Calculated properties

Within r2SCAN+rVV10, C9H10N2O5 in P-1 is found to have a m_e* at 16° from b of 1.6 mₑ, a conduction-band effective mass 17° off the bc-plane normal of 6.6 mₑ and a m_e* at 2° from the ab-plane normal of 28 mₑ.

Within r2SCAN+rVV10, Cs2SmYS4 in P2/m is found to have a m_e*[010] of 0.47 mₑ, an electron effective mass in a direction tilted 4 degrees from the a axis of 0.48 mₑ and a m_e* at 4° from the ab-plane normal of 0.59 mₑ.

Within r2SCAN+rVV10, BrIP2Sr4 in R-3m is found to have a conduction-band effective mass parallel to the ab plane of 0.44 mₑ and an effective mass of electrons along the crystallographic c axis of 0.46 mₑ.

iodosyl sulfate in C2/c was studied in r2SCAN+rVV10, where its m_e*[010] equals 0.49 mₑ, its electron effective mass in a direction tilted 7 degrees from the a axis equals 0.69 mₑ and its m_e* at 7° from the ab-plane normal equals 4.7 mₑ.

Ra2OsO5(OH) in Cm was studied in r2SCAN, where its electron effective mass along a direction 20° from [001] equals 1.8 mₑ, its m_e*[010] equals 2.1 mₑ and its conduction-band effective mass 20° off the bc-plane normal equals 3.1 mₑ.

CuLuS2 in Pnma was studied in r2SCAN, where its m_e*[010] equals 0.30 mₑ, its electron effective mass along the a axis equals 2.2 mₑ and its effective mass of electrons along the crystallographic c axis equals 2.2 mₑ.

Within r2SCAN+U, FrMnHP3O10 in C2 is found to have an electron effective mass along the a axis of 0.58 mₑ and a m_e*[010] of 0.58 mₑ.

Within r2SCAN, InLi4O6Tc in C2 is found to have a conduction-band effective mass 3° off the bc-plane normal of 3.6 mₑ, a m_e*[010] of 5.9 mₑ and an electron effective mass along a direction 3° from [001] of 9.2 mₑ.

Within r2SCAN, CaCu2O4 in Pbcm is found to have an effective mass of electrons along the crystallographic c axis of 0.55 mₑ, a m_e*[010] of 1.9 mₑ and an electron effective mass along the a axis of 9.6 mₑ.

Br6CuKTi in C2 was studied in r2SCAN+rVV10, where its conduction-band effective mass 3° off the bc-plane normal equals 4.2 mₑ, its m_e*[010] equals 9.4 mₑ and its electron effective mass along a direction 3° from [001] equals 20 mₑ.

Within r2SCAN, FLa3N4Si in Pnma is found to have an effective mass of electrons along the crystallographic c axis of 1.3 mₑ, an electron effective mass along the a axis of 1.7 mₑ and a m_e*[010] of 1.9 mₑ.

C19H16N2O in P-1 was studied in r2SCAN+rVV10, where its conduction-band effective mass 16° off the bc-plane normal equals 5.1 mₑ, its m_e* at 12° from the (010) plane normal equals 17 mₑ and its electron effective mass along a direction 18° from [001] equals 20 mₑ.